First-principles data

- polar orthorhombic (Pca2_1) HfO2, La on 6.25% of cation sites, compensating O vacancies on 1.56% of O sites, uncompensated O vacancies on 1.56% of O sites, zero stress, one Hf30La2O62 special quasirandom structure (SQS): r2SCAN meta-GGA (remark: not checked against measurements) direction-averaged clamped-strain static permittivity 23.1, average ion-clamped dielectric constant ε_∞ 5.06, long-axis (a) static dielectric constant, strain-clamped 20.4, ε_22^S (static) 24.5, static dielectric constant along the polar c axis at fixed strain 24.4
- gas-phase dissociative electron attachment e⁻ + SiF2(OMe) → SiF(OMe) + F⁻: ωB97M-V//ωB97X-D3(BJ) (remark: not checked against measurements) thermochemical threshold at 0 K 0.95 eV